Calculated properties

LAK on r2SCAN geometries gives an O atom (bonded to 3 Ga; 2.88 Å from the defect) at an O vacancy holding one H (charge -1; as H on metal; the missing O was bonded to 3 Ga; nearest metals Ga at 1.9 Å, Ga at 2.0 Å, Ga at 2.2 Å, Ga at 3.0 Å and Ga at 3.2 Å) in a-Ga2O3 (remark: such values missed their lab check; a learned potential made the glass; metals trap two of the electrons) a C_Q(¹⁷O) of 5.00 MHz.